α-cristobalite SiO2(101) with 4.9 single silanols per nm², reaction O-Ni(C5H5)* + H2O → O-Ni(OH)* + CpH (co-reactant's ligand exchange; following O-H* + NiCp2 → O-Ni(C5H5)* + CpH; the grafted Ni is bonded to one O of the surface), 1.63 nm² cell by transition-state theory on RPBE//r2SCAN+rVV10 (remark: r2SCAN+rVV10 missed its lab check on barriers; a higher saddle may lie on the way) -> lg(r/s⁻¹) per free surface site, gas → TS, 1 Torr, 100 °C -14.7, lg(r/s⁻¹) per free surface site, gas → TS, 1 Torr, 200 °C -11.3, lg(r/s⁻¹) per free surface site, gas → TS, 1 Torr, 300 °C -9.0, lg(r/s⁻¹) per free surface site, gas → TS, 1 Torr, 400 °C -7.4